Calculations on the (1 0 0) tetragonal Ir2Pt surface in I4/mmm, #139 (film 6.8 angstroms in thickness) with GGA-PBEsol yield a calculated electronic band gap of 0.0 eV.

Calculations on hexagonal Au4SrZn6 in P-6m2, #187 with r²SCAN+SOC yield an electronic DOS in a window of about ±0.4 eV centered on the Fermi energy of 0.348 states/eV per atom.

Calculations on orthorhombic CuF2O2Sr2 in Fmmm, #69 with r²SCAN yield an electronic DOS in a window of about ±0.4 eV centered on the Fermi energy of 0.106 states/eV per atom.

Calculations on a substitutional Sn impurity at the Al site (SnAl) (site 4 of 5) in monoclinic ordered In0.375Al0.625N in Cm, #8 (1 out of 10) with HSE yield a calculated largest energy gap near the Fermi level of 2.034 eV and a calculated energy of the lowest unoccupied state relative to the highest occupied state of 0.000 eV.

Calculations on a substitutional Ir impurity at the Pd site (IrPd) in trigonal In3Pd2 in P-3m1, #164 (1 out of 12) with r²SCAN yield a ΔE_sub of 0.6 eV.

Calculations on rhombohedral Ni3O8 in R-3, #148 with r²SCAN (remark: not the ground state) yield an electronic DOS in a window of about ±0.4 eV centered on the Fermi energy of 0.282 states/eV per atom, a spin polarisation of the electronic states near the Fermi level of 89.83 % and a largest atomic spin magnetic moment of 1.298 Bohr magnetons.

With r²SCAN, we obtain for the (100) surface of Ba3Sr2Ca in Cmmm (16.6 Å film) a surface energy of 0.4 J/m^2.

With r²SCAN+D3(BJ)-ATM, we obtain for a neutral Cs interstitial in Cs2Y2S3Te in P3m1 (32-atom cell, from the pure elements) a formation energy E_f of 3.1 eV.